Computed values

- niobium nitride Nb₄N₃ in #139, platinum interstitial: PBEsol on r2SCAN geometries (remark: not checked against measurements) heat of solution of Pt from bulk platinum 3.94 eV
- V_O near the a-Al₂O₃/1L-WSe₂ interface, 4.1 Å from interface 1 in a-Al₂O₃, coordinated by 4 Al: HSE06+D3(BJ) (remark: one site in one model) total spin moment in charge state 0 0.00 μ_B, nearest Al–Al spacing across the vacancy for q = 0 2.59 Å
- am-Ga₂O₃, O atom (bonded to 3 Ga at 1.89 to 2.07 Å), defect-free, melt-quenched sample 6: r2SCAN with semicore states (remark: such values missed their lab check; a learned potential made the glass) nuclear quadrupole coupling constant C_Q of ¹⁷O 4.48 MHz
- non-crystalline Ga-Sn-Zn oxide with Ga, Sn and Zn in a 1:2:4 molar ratio: HSE06 (remark: a learned potential made the glass; this method's gaps are too narrow, to judge by measurements; larger cells give narrower gaps) theoretical band gap counting localised tail states as part of the bands 2.44 eV
- gas-phase dissociative electron attachment e⁻ + Cu(acac)(NMe3) → Cu(NMe3) + acac⁻, acac: acetylacetonato: r2SCAN-D4//ωB97X-D3(BJ) (remark: not checked against measurements) minimum energy thermochemically required for the reaction at 0 K 1.38 eV
- 4H-SiC, complex formed by a magnesium-for-silicon substitution and an arsenic-for-silicon substitution, lowest-energy configuration for each charge state: DD-r2SCAN (remark: not checked against measurements) trace of the relaxation volume tensor for q = +1, E_F at the VBM 9.2 Å3, relaxation volume in charge state +1 with the Fermi level at the conduction band minimum 9.7 Å3, change in formation energy per unit tensile biaxial strain in the (001) plane for charge state +1 with the Fermi level at the valence band maximum -237 meV/%, lowest slope of formation energy vs. tensile strain among defect orientations, uniaxial stress along [100], charge +1, Fermi level at the valence band maximum -96 meV/%, maximum strain derivative of the defect formation energy over orientations, uniaxial tension along [100], charge state +1, Fermi level at the VBM -91 meV/%
- amorphous multicomponent oxide with In, Ga and Zn cations in a mole ratio of 1:2:1, Ga atom (bonded to 4 O; 3.52 Å from the defect) at an O vacancy (charge +2; the missing O was bonded to 1 In, 1 Ga and 2 Zn; nearest metals Ga at 2.5 Å, In at 2.6 Å, Zn at 2.6 Å, Zn at 3.4 Å and Ga at 3.5 Å): HSE06 on r2SCAN geometries (remark: such values missed their lab check; a learned potential made the glass) ⁷¹Ga NMR quadrupolar coupling parameter C_Q -22.9 MHz
- interstitial H atom in the vicinity of the a-Y₂O₃/a-SiO₂ interface, depth of 2.0 Å in amorphous SiO₂ from interface 1, 1 O neighbor(s) in charge state +1, 1 Si neighbor(s) in charge state -1: HSE06 (remark: one site in one model; shallow levels aren't counted; includes a wider rearrangement of the stack) stable charge state at the a-Y₂O₃ VBM 1 e, stable charge state with the Fermi level at the conduction band minimum of a-Y₂O₃ -1 e
- hydrogen interstitial near the interface of nitrided SiO₂ on polar 4H-SiC surfaces, 4.7 Å into the 4H-SiC from interface 2, the C face, (000-1), of 4H-SiC against nitrided SiO2, bonded to 1 C at charge +1, bonded to 4 Si at charge -1, Fermi level at the VBM of 4H-SiC, against H2 molecules: HISS (remark: one site in one model; not checked against measurements) formation energy for a defect charge of +1 0.42 eV, formation energy for a defect charge of 0 3.15 eV
- transition state of the gas-phase protolysis Sc(Me-amd)Cp2 + HI → Sc(Me-amd)CpI + CpH, singlet path; Me-amd: N,N'-dimethylacetamidinate: ωB97X-D3(BJ) r(H–C) for the bond being formed 1.50 Å, Mayer bond order of the forming H-C bond 0.29
- the gas-phase dissociation RhCp(vtms)(CO) → RhCp(CO) + SiMe3(vinyl), vtms: vinyltrimethylsilane: B2GP-PLYP-D3(BJ)//ωB97X-D3(BJ) (remark: not checked against measurements; a ground state's spin is unsure) energy required to break the bond at T = 0 K 2.32 eV
- fluorinated monoclinic HfO2(-111), with 18.3 F per nm², surface Hf atom (bonded to 7 O and F; 5.5 Å below the adsorbate-free surface's top heavy atom) beside intact adsorbed AlEt3, coverage 0.76 per nm²: HSE06 ΔSCF on r2SCAN+rVV10 geometries (remark: its lab check passed, but had no case like this; the surface is metastable, as it has a lower form; partly dissociated, with a bond stretched by over 18%; its calibration, in a metal, may not carry over; a bond of the surface opens; less sure for a transition metal in a compound) Hf 4f7/2 binding energy (referenced to the vacuum level of the adsorbate-free surface, calibrated to one measured line) 23.97 eV
- h-BN in P63/mmc, B on N's site, net spin 0 μB at charge 0 and 1 μB at charge -1: r2SCAN configuration-coordinate difference ΔQ between the q = 0 and q = -1 equilibrium geometries 1.15 amu^½ Å, maximum displacement of any atom between the q = 0 and q = -1 geometries 0.11 Å
- Ni, migration of the Re_Ni–V_Ni pair, path: the lowest for long-range travel: RPBE (remark: a rival form or path lies close; this method missed its lab check) pressure derivative of the migration barrier, dE_m/dP 0.1 Å3, rate of change of the diffusion barrier with equibiaxial tensile strain in the (111) plane, lowest value over orientations -14 meV/%, strain derivative of the migration barrier for biaxial strain in the (111) plane (tensile positive), maximum over orientations 11 meV/%, minimum strain derivative of the migration barrier over orientations, uniaxial stress along [100] (tensile strain positive) -83 meV/%, largest (most positive) strain coefficient of the migration energy among orientations, under uniaxial tension along [100] 41 meV/%
- ferroelectric LiNbO₃ in #161, cobalt-for-niobium substitution, using elemental reference phases for the atomic chemical potentials: rev-vdW-DF2 with HSE06 band edges (remark: not checked against measurements) ΔH_f (E_F = E_VBM + E_g/2) 7.94 eV, most stable charge state with the Fermi level at midgap -2 e
- α-Al₂O₃(0001) (hydroxylated, 15.3 μ-OH/nm²), ordered monolayer of the aminosilane C10H12F5NSi (O-H* + R-SiMe2(NMe2) → O-SiMe2R* + HNMe2, R = pentafluorophenyl), surface density 3.41 molecules per nm², 2 in each cell: rev-vdW-DF2 (remark: not checked against measurements; includes a rearrangement of the surface) monolayer formation energy per molecule from the uncoated substrate and the vapor (negative values favorable) 1.12 eV, area-normalised energy of reaction between the uncoated substrate and the vapour (negative when exothermic) 3.8 eV/nm²
- amorphous In-Ga mixed oxide with a molar In-to-Ga ratio of 1:2, O atom (bonded to 1 In and 2 Ga; 2.73 Å from the defect) at an O vacancy (charge +2; the missing O was bonded to 3 Ga; nearest metals Ga at 2.2 Å, Ga at 2.6 Å, Ga at 2.6 Å, Ga at 3.1 Å and Ga at 3.2 Å): HSE06 on r2SCAN geometries (remark: such values missed their lab check; a learned potential made the glass; includes a lasting rearrangement of the glass) nuclear quadrupole coupling constant C_Q of ¹⁷O 4.17 MHz
- Ca interstitial in a-La₂Si₂O₇, averaged over the lowest-energy site in each cell: DD-PBE0 on r2SCAN geometries (remark: not checked against measurements; a learned potential made the glass; a charge between them is left out, as it didn't stay on the guest) charge-state transition level (+2/0) referenced to the VBM 5.53 eV
- α-cristobalite SiO2(101) with 4.9 single silanols per nm², band of the symmetric N-C stretch of CH3 bonded to N (3 modes per cell) at the reacting site after the step La-O-H* + Hf(NMe2)4 → La-O-Hf(NMe2)3* + HNMe2 (earlier: LaCp3 binds at O-H and loses Cp as CpH, then H2O replaces the grafted group's Cp with OH, releasing CpH (twice)), 1.6 nm² cell: r2SCAN+rVV10 (remark: other bonds also changed, which the equation doesn't show; the product may have lower forms) average interatomic distance in the bonds that stretch 1.452 Å, Cartesian interatomic force constant along the bond 20.2 eV/Å², assigned motion's contribution to the vibrational band 75 %
- amorphous multicomponent oxide with In, Ga and Zn cations in a mole ratio of 3:1:1, Ga atom (bonded to 5 O at 1.85 to 2.31 Å), defect-free, melt-quenched sample 6: LAK on r2SCAN geometries (remark: such values missed their lab check; a learned potential made the glass) ⁷¹Ga NMR quadrupolar coupling parameter C_Q -21.4 MHz
- low-density amorphous InGaZnO₄ (5.53 g/cm³), Ga atom (bonded to 4 O; 3.80 Å from the defect) at interstitial H (charge +1; as a hydroxyl; nearest metals In at 2.5 Å, In at 2.6 Å, Ga at 2.9 Å, In at 3.2 Å and In at 3.5 Å): LAK on r2SCAN geometries (remark: such values missed their lab check; a learned potential made the glass; the sign means little, as η is near 1) ⁷¹Ga NMR quadrupolar coupling parameter C_Q -9.1 MHz
- titanium nitride TiN in #225, type A step edge (close-packed, square-microfaceted) on the titanium-terminated (111) face, stepped (113) surface, 4.3 Å terraces separated by unreconstructed monolayer-high steps, edge termination favored by PBEsol at the middle of the chemical potential range, least coordinated site N with 3 neighbors, 1.3 N atoms per period above the bulk-plus-terrace count: LDA on rescaled PBEsol geometries (remark: such dipoles came out smaller than the few measured ones) step dipole moment per repeat unit (positive when it reduces the work function) 0.012 D
- zinc oxide ZnO, complex formed by a tin-for-zinc substitution and a nitrogen-for-oxygen substitution, charge +1, Cs symmetry, further mode above the host's phonon bands: the highest of 2, largest on an O with 1 Sn and 3 Zn as neighbours: r2SCAN wave number within the harmonic approximation 611 cm^-1
- Pt substituting for one Ni atom at a depth of 1.6 Å in Ni/Si-terminated NiSi(010), c > a > b cell setting: rev-vdW-DF2 Pt z-coordinate relative to the top atoms of the clean slab (positive towards vacuum) -1.53 Å, shift of Pt from its lattice site 0.12 Å, Pt–Si NN distance 2.38 Å, Pt–Ni NN distance 2.66 Å, net charge on platinum (Bader partitioning) -1.47 e, greatest distance moved by a host atom 0.22 Å
- CHCCH adsorbed on Hf/N-terminated HfN(100): r2SCAN+rVV10//rev-vdW-DF2 (remark: the same calculation in rev-vdW-DF2 missed its lab check) ΔE_f [CH₄(g)/H₂(g) reference] 3.97 eV
- Rh in Fm-3m, step along [001] on the (110) surface, unreconstructed, one layer high, from the vicinal (650) surface with terraces 14.7 Å wide, mean over the Rh atoms with 11 neighbours within 3.20 Å: PBEsol outward displacement from the bulk position normal to the vicinal surface 0.03 Å, average relative bond-length change Δd/d_bulk -0.6 %, ε_d − E_F (occupied states only) -3.02 eV
- TaN in P-62m, Pd migration by the interstitial mechanism: RPBE on r2SCAN geometries (remark: not checked against measurements) energy barrier for migration parallel to [001] 2.98 eV, upper bound on the migration barrier for three-dimensional diffusion 3.07 eV, relative energy of the true interstitial configuration, referenced to the most stable configuration with the atom on a host site 1.43 eV, diffusion barrier between interstitial sites, excluding paths that rest on a host atom's site 1.55 eV
- tetragonal SrTiO₃ in #140, osmium-for-titanium substitution, charge +2, spin 1, about C1 symmetry, nucleus: O with 2 Ti at 1.87 to 2.05 Å and 2 Sr at 2.69 to 2.70 Å, 4.29 Å from the atom with the most spin: HSE06 (remark: some of the distortion may be the host's own) ¹⁷O principal hyperfine coupling constant (smallest in magnitude) 0.05 MHz, oxygen-17 hyperfine interaction tensor eigenvalue with the middle absolute value 0.06 MHz, oxygen-17 hyperfine interaction tensor eigenvalue farthest from zero -2.16 MHz, core contribution to the ¹⁷O Fermi contact term 0.54 MHz
- C_1 on Ru(10-10): PBEsol (remark: not checked against measurements) adatom adsorption energy, E_ads = E(slab+atom) − E(slab) − E(atom) -7.974 eV
- RuAl intermetallic in #221, iridium-for-ruthenium substitution: RPBE on r2SCAN geometries (remark: not checked against measurements) solution energy of Ir relative to bulk Ir and bulk Ru -0.82 eV
- reactant-side complex (gas-phase ligand exchange, AlH(CH₃)Cl + AlH₃ → AlH₂Cl + AlH₂(CH₃)), total electron spin 0: PW6B95-D3(BJ)//ωB97X-D3(BJ) (remark: not checked against measurements) enthalpy relative to the separated reactants at 298 K -139.0 kJ/mol
- the reaction MoF6* → MoF5* + F* on Si-terminated tetragonal MoSi2(112) precovered with 6.5 Cl per nm², 1.24 nm² cell: optB88-vdW//rev-vdW-DF2 (remark: the same calculation in rev-vdW-DF2 missed its lab check on clean surfaces' barriers; the surface itself rearranges; the layer rearranges into a higher form than its reference, and a lower one may exist; may include a further rebuilding of the surface; it binds differently on the clean surface; the clean surface's value is doubtful) transition-state energy relative to that on the clean surface, both referenced to the gas phase 1.36 eV